Calculated properties

* O interstitial near the amorphous HfO2/amorphous In3GaZn2O8 interface, a-HfO2, 1.0 Å from interface 1, neighbours 2 Hf + 1 O + 1 Zn at q = +2, 1 Hf + 1 In + 1 Zn at q = -2: HSE06 (remark: one site in one model; a metastable level; this method missed its lab check; includes rebonding) vertical CTL (-1 → -2) referenced to the VBM of a-In3GaZn2O8 2.82 eV, reorganisation energy released in charge state -2 after vertical charge transition from -1 1.60 eV, vertical CTL (-2 → -1) referenced to the VBM of a-In3GaZn2O8 -0.04 eV, reorganisation energy released in charge state -1 after vertical charge transition from -2 1.26 eV, ΔQ between the relaxed geometries of charge states -1 and -2 5.8 amu^½ Å
* nitrogen on the oxygen site near the interface of a-Al2O3 on a-In3GaZn2O8, distance to interface 1 = 2.4 Å, in a-In3GaZn2O8, nearest neighbors 2 × Ga, 1 × Zn: HSE06 (remark: one site in one model; a metastable level; the glass itself may hold the carrier; includes a wider rearrangement of the stack; not converged with the cell's size; this method missed its lab check; includes rebonding) vertical CTL (+1 → +2) referenced to the VBM of a-In3GaZn2O8 0.49 eV, reorganisation energy released in charge state +2 after vertical charge transition from +1 1.61 eV, ΔQ between the relaxed geometries of charge states +2 and +1 27.9 amu^½ Å